DFT results

r2SCAN run on AuTa3 (#123) finished: zz component of the Au electric-field-gradient tensor in its principal axis system = -16.3 ×10²¹ V/m², Au quadrupolar asymmetry parameter η_Q = 0.00, abs(C_Q) for Au = 215 MHz, highest-frequency Au NQR line = 108 MHz
r2SCAN+rVV10 run on AuSb2Sr2 (#12) finished: zz component of the Au electric-field-gradient tensor in its principal axis system = 39.1 ×10²¹ V/m², Au quadrupolar asymmetry parameter η_Q = 0.19, abs(C_Q) for Au = 517 MHz, highest-frequency Au NQR line = 260 MHz
r2SCAN run on SrPtZn (Pnma) finished: zz component of the Pt electric-field-gradient tensor in its principal axis system = 15.3 ×10²¹ V/m², Pt quadrupolar asymmetry parameter η_Q = 0.47
r2SCAN run on Al4CaIr2Rh (#166) finished: zz component of the Ir electric-field-gradient tensor in its principal axis system = 1.19 ×10²¹ V/m², Ir quadrupolar asymmetry parameter η_Q = 0.00, abs(C_Q) for Ir = 23.5 MHz, highest-frequency Ir NQR line = 11.8 MHz